{"compound": "CdHg5STe5", "space_group": "Cm", "system": "neutral tellurium-on-mercury antisite defect (TeHg) (site 2 of 5), supercell size: 36 atoms", "method": "r2SCAN meta-GGA", "mean outward shift of the defect site's first shell of neighbours [Å]": 0.159, "largest shift of a host atom [Å]": 0.432}
{"compound": "ZnO", "space_group": "R3m", "system": "neutral Zn vacancy (site 3 of 3), 24-atom cell", "method": "r2SCAN meta-GGA", "mean outward shift of the defect site's first shell of neighbours [Å]": 0.149, "largest shift of a host atom [Å]": 0.165}